Simulation summary

Q: What does r2SCAN+rVV10 give for TlAuF6 [P41212]?
A: The shear modulus of elasticity is 18 GPa and the Young's modulus E is 47 GPa.

Q: What does r²SCAN give for Fe2 Ni1 Rh4 Sn1 [I4/mmm]?
A: The heat of formation is -0.25 eV per atom.